Relaxed structures from a DFT study of Mo on Ga's site in GaAl7N8 (Cm)

They can include metastable forms and reference structures, such as a clean host or a free molecule. Learned potentials proposed many of the starting structures, and made any amorphous part.

A periodic cell (Al28Ga3MoN32, charge -2, net moment 5 μB), relaxed in DD-RSH-CAM:
64
Lattice="-5.0094 -6.2314 -5.3961 5.0094 -6.2314 5.3961 -5.0098 -6.2314 5.3975" pbc="T T T"
Al -4.998 -7.792 -2.718
Al -7.522 -9.362 -1.806
N -4.385 -9.365 -1.823
Al -2.496 -9.359 -1.803
N -4.416 -6.241 -1.778
Al -2.518 -6.241 -1.795
Al -2.496 -3.123 -1.803
N -6.952 -9.35 -0.02
Ga -5.018 -9.348 -0.006
N -1.922 -9.345 0.006
Al -5.005 -6.241 0.018
N -1.966 -6.241 0.008
Ga -0.011 -6.241 -0.01
N -1.922 -3.137 0.006
Al -7.477 -10.918 0.909
Al -2.538 -10.901 0.908
N -4.409 -7.778 0.912
Al -2.52 -7.799 0.914
N 0.603 -7.821 0.886
Al -2.52 -4.683 0.914
N 0.602 -4.661 0.886
N -4.435 -10.905 0.951
N 0.73 -10.733 1.017
N 0.73 -1.75 1.018
N -6.89 -14.021 2.731
Al -5.007 -14.036 2.716
N -1.906 -14.042 2.705
N -6.89 -10.924 2.731
Al -5.007 -10.909 2.716
N -1.906 -10.903 2.704
Al 0.012 -10.922 2.678
Al -5.006 -7.776 2.725
N -1.874 -7.825 2.688
Al 0.008 -7.819 2.669
N -1.874 -4.657 2.688
Al 0.008 -4.663 2.669
N -4.252 -6.241 3.362
N 0.552 -6.241 3.527
N -4.41 -15.585 3.592
N -4.378 -12.473 3.553
Al -2.481 -12.472 3.582
N -4.41 -9.36 3.592
Al -2.512 -9.351 3.59
N 0.624 -9.349 3.573
Al -2.44 -6.241 3.587
Al 2.46 -6.241 3.565
Al -5.006 -15.633 5.399
N -1.908 -12.472 5.39
N -1.942 -9.364 5.377
Ga -0.009 -9.365 5.39
Al -5.006 -9.312 5.399
N -1.834 -6.241 5.398
Al 0.114 -6.241 5.392
N 2.662 -6.241 5.386
Mo 4.829 -6.242 5.368
Al -2.519 -14.039 6.279
Al -2.519 -10.906 6.28
N 0.6 -10.936 6.308
Al -2.468 -7.796 6.306
N 0.574 -7.808 6.347
Al 2.472 -7.812 6.304
N -1.919 -14.033 8.069
N -1.919 -10.912 8.069
Al 0.003 -10.938 8.121

A periodic cell (Al28Ga3MoN32, charge -3, net moment 4 μB), relaxed in DD-RSH-CAM:
64
Lattice="-5.0094 -6.2314 -5.3961 5.0094 -6.2314 5.3961 -5.0098 -6.2314 5.3975" pbc="T T T"
Al -4.983 -7.777 -2.721
Al -7.515 -9.364 -1.807
N -4.389 -9.357 -1.818
Al -2.502 -9.35 -1.803
N -4.415 -6.241 -1.753
Al -2.514 -6.241 -1.786
Al -2.501 -3.132 -1.803
Al -0.021 -9.513 -0.015
N -6.947 -9.36 -0.024
Ga -5.014 -9.338 0.008
N -1.948 -9.315 0.007
N -1.969 -6.241 0.015
Ga -0.012 -6.242 -0.004
N -1.947 -3.166 0.008
Al -0.02 -2.972 -0.014
Al -7.456 -10.939 0.913
Al -2.515 -10.887 0.899
N 0.584 -7.856 0.863
N -4.422 -7.765 0.941
Al -2.53 -7.788 0.925
Al -2.53 -4.694 0.926
N 0.584 -4.628 0.864
N -4.425 -10.884 0.965
N 0.763 -10.792 1.036
N 0.761 -1.69 1.035
N -6.875 -14.015 2.742
Al -4.996 -14.039 2.724
N -1.893 -14.041 2.705
N -6.875 -10.93 2.743
Al -4.996 -10.906 2.724
N -1.893 -10.904 2.705
Al 0.027 -10.937 2.675
N -1.865 -7.826 2.689
Al 0.016 -7.829 2.653
N -1.865 -4.656 2.689
Al 0.016 -4.653 2.654
Al -5.024 -7.769 2.775
N -4.21 -6.241 3.392
N 0.558 -6.241 3.492
Al 2.475 -6.241 3.542
N -4.394 -15.581 3.59
N -4.37 -12.472 3.555
Al -2.478 -12.472 3.575
N -4.395 -9.364 3.591
N 0.62 -9.356 3.579
Al -2.505 -9.349 3.589
Al -2.4 -6.241 3.607
Mo 4.669 -6.24 5.216
N -1.924 -12.473 5.387
Al -0.01 -12.472 5.436
N -1.938 -9.354 5.372
Ga -0.005 -9.375 5.404
N -1.778 -6.241 5.402
Al 0.214 -6.241 5.391
N 2.538 -6.242 5.386
Al -2.542 -14.057 6.262
Al -2.542 -10.888 6.262
N 0.587 -10.948 6.338
Al -2.448 -7.774 6.309
Al 2.493 -7.826 6.296
N 0.584 -7.829 6.361
N -1.944 -14.053 8.041
N -1.945 -10.892 8.041
Al -0.015 -10.944 8.172

A periodic cell (Al28Ga3MoN32, charge -1), relaxed in DD-RSH-CAM with forces of up to 0.11 eV/Å left:
64
Lattice="-5.0094 -6.2314 -5.3961 5.0094 -6.2314 5.3961 -5.0098 -6.2314 5.3975" pbc="T T T"
Al -5.032 -7.821 -2.679
N -4.381 -9.365 -1.829
Al -2.491 -9.344 -1.813
N -4.427 -6.23 -1.823
Al -2.519 -6.229 -1.829
Al -2.491 -3.115 -1.812
Ga -5.007 -9.367 -0.012
N -6.954 -9.341 -0.017
N -1.917 -9.339 -0.011
Al -0.021 -9.313 -0.001
Al -5.004 -6.23 -0.013
N -1.975 -6.23 -0.017
Ga -0.019 -6.23 -0.02
N -1.917 -3.12 -0.011
Al -0.021 -3.147 -0.002
Al -7.532 -10.879 0.912
N -4.385 -10.94 0.918
Al -2.459 -10.935 0.879
N -4.402 -7.772 0.881
Al -2.513 -7.793 0.893
N 0.611 -7.79 0.9
Al -2.513 -4.667 0.893
N 0.611 -4.669 0.9
N 0.639 -10.696 1.013
N 0.638 -1.764 1.013
N -6.892 -14.014 2.7
Al -4.996 -14.016 2.69
N -1.916 -14.03 2.706
N -6.892 -10.908 2.7
Al -4.995 -10.907 2.69
N -1.915 -10.892 2.706
Al -0.023 -10.87 2.717
Al -5.032 -7.793 2.652
N -1.879 -7.8 2.678
Al 0.017 -7.786 2.685
N -1.879 -4.659 2.678
Al 0.018 -4.674 2.686
N -4.346 -6.23 3.337
Al -2.494 -6.23 3.544
N -4.425 -15.587 3.587
Al -2.519 -15.592 3.587
N -4.383 -12.461 3.55
Al -2.489 -12.461 3.584
N -4.425 -9.335 3.587
Al -2.519 -9.33 3.587
N 0.628 -9.326 3.568
N 0.602 -6.23 3.587
Al 2.537 -6.23 3.619
N -1.901 -12.461 5.386
N -1.945 -9.35 5.379
Ga 0.002 -9.324 5.384
Mo -4.535 -6.23 5.38
N -1.938 -6.23 5.384
Al -0.001 -6.23 5.39
N 3.113 -6.229 5.385
Al -2.509 -14.017 6.282
Al -2.509 -10.905 6.282
N 0.607 -10.919 6.277
Al -2.522 -7.812 6.309
N 0.624 -7.751 6.314
Al 2.55 -7.755 6.275
Al -0.022 -10.899 8.048
N -1.915 -14.023 8.075
N -1.915 -10.9 8.075

A periodic cell (Al28Ga3MoN32, charge -1, net moment 2 μB), relaxed in DD-RSH-CAM:
64
Lattice="-5.0094 -6.2314 -5.3961 5.0094 -6.2314 5.3961 -5.0098 -6.2314 5.3975" pbc="T T T"
Al -4.995 -7.802 -2.666
Al -7.519 -9.357 -1.806
N -4.381 -9.37 -1.816
Al -2.489 -9.363 -1.792
N -4.419 -6.239 -1.77
Al -2.518 -6.241 -1.792
Al -2.496 -3.125 -1.802
N -6.966 -9.362 -0.011
Ga -5.021 -9.362 0.005
N -1.915 -9.355 0.01
Al 0.004 -9.408 0.011
Al -5.008 -6.244 0.024
N -1.966 -6.242 0.008
Ga -0.01 -6.234 -0.004
N -1.921 -3.13 0.003
Al -7.519 -10.912 0.927
N -4.417 -10.941 0.933
Al -2.519 -10.905 0.91
N -4.411 -7.785 0.919
Al -2.517 -7.804 0.909
N 0.598 -7.824 0.894
Al -2.51 -4.677 0.901
N 0.603 -4.641 0.896
N 0.666 -10.805 1.013
N 0.672 -1.666 1.027
N -6.892 -14.025 2.73
Al -5.003 -14.023 2.717
N -1.897 -14.033 2.7
N -6.893 -10.925 2.725
Al -5.003 -10.921 2.71
N -1.895 -10.91 2.704
Al 0.016 -10.909 2.711
Al -5.027 -7.802 2.722
N -1.882 -7.815 2.69
Al 0.009 -7.813 2.675
N -1.877 -4.657 2.683
Al 0.012 -4.664 2.676
N -4.295 -6.216 3.358
N -4.409 -15.579 3.592
N -4.377 -12.472 3.561
Al -2.482 -12.47 3.591
N -4.402 -9.374 3.584
Al -2.51 -9.356 3.591
N 0.621 -9.341 3.576
Al 2.469 -6.258 3.574
Al -2.435 -6.232 3.556
N 0.561 -6.239 3.566
Mo -5.084 -6.328 5.205
N -1.909 -12.472 5.397
N -1.958 -9.353 5.394
Al -5.012 -9.289 5.388
Ga -0.012 -9.347 5.389
N -1.915 -6.242 5.392
Al 0.02 -6.239 5.393
N 2.884 -6.24 5.392
Al -2.524 -14.038 6.279
Al -2.519 -10.912 6.289
N 0.605 -10.925 6.295
Al -2.491 -7.8 6.33
N 0.587 -7.773 6.333
Al 2.481 -7.812 6.3
N -1.932 -14.04 8.065
N -1.909 -10.921 8.088
Al 0.003 -10.886 8.071

A periodic cell (Al28Ga3MoN32, charge -1, net moment 4 μB), relaxed in DD-RSH-CAM with forces of up to 0.10 eV/Å left:
64
Lattice="-5.0094 -6.2314 -5.3961 5.0094 -6.2314 5.3961 -5.0098 -6.2314 5.3975" pbc="T T T"
Al -5.008 -7.811 -2.665
Al -7.522 -9.359 -1.807
N -4.384 -9.374 -1.808
Al -2.494 -9.362 -1.794
N -4.42 -6.24 -1.78
Al -2.519 -6.242 -1.797
Al -2.495 -3.122 -1.801
N -6.959 -9.353 -0.012
Ga -5.016 -9.366 0.003
N -1.912 -9.36 0.006
Al 0.005 -9.373 0.004
Al -5.005 -6.241 0.02
N -1.971 -6.242 0.005
Ga -0.016 -6.237 -0.007
N -1.919 -3.125 0.002
Al -0.003 -3.098 -0.001
Al -7.514 -10.888 0.928
N -4.423 -10.949 0.933
Al -2.517 -10.918 0.903
N -4.407 -7.788 0.908
Al -2.517 -7.809 0.904
N 0.605 -7.813 0.896
Al -2.517 -4.674 0.9
N 0.603 -4.661 0.897
N 0.671 -10.751 1.016
N 0.673 -1.744 1.051
N -6.891 -14.026 2.727
Al -5.001 -14.024 2.714
N -1.908 -14.034 2.705
N -6.894 -10.923 2.721
Al -5.003 -10.919 2.711
N -1.901 -10.91 2.701
Al 0.008 -10.904 2.709
Al -5.018 -7.795 2.705
N -1.884 -7.817 2.687
Al 0.008 -7.81 2.676
N -1.878 -4.659 2.682
Al 0.011 -4.665 2.68
N -4.305 -6.218 3.324
Al -2.46 -6.234 3.539
N -4.412 -15.581 3.59
N -4.381 -12.471 3.561
Al -2.486 -12.469 3.592
N -4.408 -9.365 3.587
Al -2.512 -9.356 3.589
N 0.623 -9.338 3.574
N 0.558 -6.24 3.572
Al 2.473 -6.243 3.582
Mo -4.992 -6.304 5.302
N -1.906 -12.473 5.395
N -1.952 -9.361 5.387
Ga -0.008 -9.345 5.386
N -1.959 -6.245 5.393
Al 0 -6.242 5.391
N 2.922 -6.244 5.383
Al -2.516 -14.031 6.286
Al -2.518 -10.915 6.286
N 0.602 -10.919 6.288
Al -2.494 -7.828 6.334
N 0.583 -7.767 6.329
Al 2.489 -7.798 6.298
N -1.922 -14.03 8.078
N -1.918 -10.914 8.081
Al -0.006 -10.9 8.075

A periodic cell (Al28Ga3MoN32, charge -3), relaxed in DD-RSH-CAM:
64
Lattice="-5.0094 -6.2314 -5.3961 5.0094 -6.2314 5.3961 -5.0098 -6.2314 5.3975" pbc="T T T"
Al -4.991 -7.762 -2.762
Al -7.52 -9.388 -1.792
N -4.382 -9.344 -1.84
Al -2.493 -9.344 -1.813
N -4.415 -6.241 -1.772
Al -2.513 -6.241 -1.798
Al -2.493 -3.138 -1.813
Al -0.003 -9.479 -0.003
N -6.938 -9.373 -0.021
Ga -5.005 -9.327 0
N -1.929 -9.294 0
Al -5.012 -6.241 0.026
N -1.959 -6.241 0.004
N -1.929 -3.188 0
Al -0.003 -3.004 -0.003
Al -7.461 -10.955 0.894
Al -2.5 -10.84 0.937
N 0.601 -7.851 0.868
N -4.412 -7.754 0.946
Al -2.523 -7.775 0.925
Al -2.523 -4.707 0.925
N 0.601 -4.631 0.868
N -4.403 -10.868 0.966
N 0.74 -10.845 0.963
N 0.74 -1.637 0.962
Al 0.018 -10.952 2.634
Al -4.999 -14.05 2.718
N -1.904 -14.066 2.747
N -6.88 -14.012 2.725
N -6.88 -10.933 2.725
Al -4.999 -10.895 2.718
N -1.904 -10.879 2.747
N -1.861 -7.814 2.69
Al 0.022 -7.825 2.658
N -1.862 -4.668 2.69
Al 0.022 -4.657 2.658
Al -5.015 -7.735 2.8
N -4.374 -12.473 3.548
N -4.232 -6.241 3.5
N 0.587 -6.241 3.482
Al 2.511 -6.241 3.489
N -4.408 -15.598 3.6
Al -2.478 -12.472 3.579
N 0.628 -9.369 3.557
N -4.408 -9.347 3.6
Al -2.51 -9.325 3.605
Al -2.419 -6.241 3.628
Ga -5.014 -12.473 5.388
N -1.917 -12.472 5.387
Ga 0.005 -9.386 5.396
N -1.928 -9.341 5.375
N -1.744 -6.241 5.399
Al 0.256 -6.241 5.389
N 2.469 -6.241 5.383
Mo 4.365 -6.24 5.374
Al -2.522 -14.063 6.252
N 0.597 -10.96 6.342
Al -2.522 -10.882 6.252
Al 2.508 -7.874 6.334
Al -2.452 -7.759 6.29
N 0.606 -7.846 6.362
N -1.929 -14.072 8.019
N -1.929 -10.873 8.019
Al -0.006 -10.979 8.196

A periodic cell (Al28Ga3MoN32, charge -3, net moment 2 μB), relaxed in DD-RSH-CAM with forces of up to 0.15 eV/Å left:
64
Lattice="-5.0094 -6.2314 -5.3961 5.0094 -6.2314 5.3961 -5.0098 -6.2314 5.3975" pbc="T T T"
Al -5.009 -7.761 -2.751
Al -7.525 -9.377 -1.797
Al -2.494 -9.351 -1.807
N -4.385 -9.344 -1.83
N -4.41 -6.242 -1.762
Al -2.511 -6.247 -1.79
Al -2.503 -3.137 -1.808
N -6.951 -9.364 -0.014
Ga -5.019 -9.332 -0.003
N -1.924 -9.331 0.008
N -1.966 -6.252 0.014
Al -5.015 -6.241 0.03
Ga -0.012 -6.232 -0.004
N -1.95 -3.191 -0.005
Al -0.025 -2.986 -0.006
Al -7.466 -10.947 0.9
Al -2.535 -10.875 0.916
N -4.423 -7.766 0.942
Al -2.532 -7.796 0.924
N 0.595 -7.841 0.869
Al -2.533 -4.7 0.92
N 0.594 -4.624 0.869
N -4.434 -10.871 0.968
N 0.734 -10.817 0.979
N 0.804 -1.688 1.013
Al 0.005 -10.958 2.642
N -6.857 -14.019 2.739
Al -4.974 -14.044 2.713
N -6.887 -10.936 2.728
Al -5.005 -10.901 2.725
N -1.914 -10.896 2.72
N -1.878 -7.824 2.689
Al 0.003 -7.83 2.654
N -1.874 -4.662 2.687
Al 0.005 -4.646 2.655
N -1.917 -14.057 2.756
Al -5.021 -7.755 2.793
N -4.246 -6.231 3.426
N 0.617 -9.368 3.549
N 0.543 -6.241 3.474
Al 2.451 -6.229 3.511
N -4.41 -15.6 3.601
N -4.378 -12.469 3.559
Al -2.484 -12.474 3.587
N -4.401 -9.36 3.598
Al -2.51 -9.346 3.6
Al -2.432 -6.24 3.61
N 2.495 -6.183 5.326
Al -5.006 -15.686 5.395
N -1.922 -12.469 5.398
N -1.911 -9.355 5.373
Ga 0.026 -9.37 5.39
Mo 4.6 -6.335 5.412
N -1.774 -6.24 5.394
Al 0.246 -6.237 5.386
Al -2.528 -14.054 6.268
N 0.59 -10.95 6.328
Al -2.525 -10.881 6.266
Al -2.407 -7.778 6.303
Al 2.583 -7.789 6.289
N 0.625 -7.827 6.353
N -1.94 -14.045 8.048
N -1.924 -10.897 8.048
Al 0.001 -10.956 8.154

A periodic cell (Al28Ga3MoN32, charge -3, net moment 4 μB), relaxed in DD-RSH-CAM with forces of up to 0.22 eV/Å left:
64
Lattice="-5.0094 -6.2314 -5.3961 5.0094 -6.2314 5.3961 -5.0098 -6.2314 5.3975" pbc="T T T"
Al -5.015 -7.765 -2.766
Al -7.531 -9.376 -1.799
N -4.393 -9.351 -1.828
Al -2.499 -9.351 -1.808
Al -2.513 -6.251 -1.795
N -4.414 -6.243 -1.768
Al -2.51 -3.145 -1.808
N -2.501 -12.372 -0.071
N -6.963 -9.362 -0.011
Al 0.002 -9.425 0.005
Ga -5.032 -9.338 -0.008
N -1.923 -9.332 0.006
N -1.967 -6.261 0.01
Al -5.018 -6.243 0.022
Ga -0.014 -6.225 -0.004
N -1.967 -3.218 -0.015
Al -0.046 -2.978 0.007
Al -7.48 -10.945 0.902
Al -2.557 -10.862 0.916
N -4.421 -7.771 0.926
Al -2.528 -7.801 0.919
N 0.595 -7.826 0.877
Al -2.537 -4.712 0.919
N 0.591 -4.622 0.87
N -4.45 -10.865 0.977
N 0.714 -10.781 1.002
N 0.846 -1.727 1.027
N -6.846 -14.022 2.743
Al -4.962 -14.043 2.711
N -6.897 -10.939 2.723
Al -5.016 -10.901 2.731
N -1.915 -10.9 2.713
Al 0.004 -10.941 2.664
N -1.886 -7.829 2.69
Al -0.003 -7.825 2.659
N -1.887 -4.669 2.691
Al -0.002 -4.649 2.653
N -1.922 -14.057 2.758
Al -5.018 -7.777 2.751
N -4.267 -6.257 3.42
N 0.54 -6.239 3.474
Al 2.447 -6.223 3.521
N -4.415 -15.608 3.602
N -4.378 -12.467 3.561
Al -2.486 -12.477 3.587
N -4.413 -9.356 3.603
N 0.614 -9.36 3.554
Al -2.516 -9.35 3.606
Al -2.44 -6.248 3.611
N -1.921 -12.466 5.4
N -1.897 -9.36 5.37
Ga 0.04 -9.363 5.397
Mo 4.681 -6.353 5.419
N -1.774 -6.236 5.393
Al 0.254 -6.233 5.386
Al -2.53 -14.047 6.273
N 0.59 -10.957 6.325
Al -2.525 -10.877 6.269
Al -2.382 -7.783 6.305
Al 2.642 -7.77 6.255
N 0.639 -7.819 6.351
N -1.932 -14.043 8.06
Al -0.001 -10.96 8.14
N -1.919 -10.897 8.052

A periodic cell (Al28Ga3MoN32, net moment 1 μB), relaxed in DD-RSH-CAM:
64
Lattice="-5.0094 -6.2314 -5.3961 5.0094 -6.2314 5.3961 -5.0098 -6.2314 5.3975" pbc="T T T"
Al -5.028 -7.814 -2.687
N -4.382 -9.358 -1.836
Al -2.49 -9.349 -1.805
N -4.425 -6.231 -1.819
Al -2.517 -6.23 -1.813
Al -2.491 -3.108 -1.8
N -1.921 -12.455 -0.004
Mo -9.726 -12.39 0.001
Ga -5.006 -9.354 -0.015
N -6.958 -9.334 -0.01
N -1.914 -9.342 -0.002
Al -0.02 -9.299 -0.007
Al -5.005 -6.231 -0.008
N -1.968 -6.228 -0.009
Ga -0.014 -6.228 -0.012
N -1.915 -3.113 -0.002
Al -0.018 -3.147 0
Al -7.485 -10.856 0.931
N -4.409 -10.941 0.918
Al -2.493 -10.919 0.89
N -4.4 -7.767 0.891
Al -2.51 -7.79 0.896
N 0.612 -7.798 0.912
Al -2.511 -4.665 0.895
N 0.611 -4.661 0.911
N 0.64 -10.743 1
N 0.629 -1.7 0.967
N -6.9 -14.016 2.707
Al -5 -14.016 2.698
N -1.912 -14.027 2.703
N -6.897 -10.903 2.712
Al -4.998 -10.909 2.702
N -1.915 -10.894 2.703
Al -0.024 -10.876 2.746
Al -5.031 -7.809 2.654
N -1.885 -7.801 2.684
Al 0.012 -7.787 2.693
N -1.889 -4.66 2.686
Al 0.011 -4.67 2.69
N -4.357 -6.25 3.413
Al -2.476 -6.229 3.534
N -4.425 -15.59 3.593
Al -2.518 -15.584 3.588
N -4.385 -12.464 3.555
Al -2.491 -12.462 3.59
N -4.426 -9.341 3.591
Al -2.52 -9.337 3.589
N 0.626 -9.329 3.57
N 0.583 -6.229 3.598
Al 2.513 -6.223 3.611
N -1.9 -12.46 5.39
N -1.949 -9.352 5.385
Ga 0 -9.335 5.393
N -2.005 -6.229 5.393
Al -0.015 -6.231 5.396
Al -2.507 -14.007 6.29
Al -2.508 -10.91 6.288
N 0.609 -10.928 6.293
Al -2.507 -7.828 6.323
N 0.607 -7.75 6.316
Al 2.529 -7.765 6.289
N -1.915 -14.016 8.086
N -1.911 -10.906 8.083
Al -0.019 -10.903 8.06
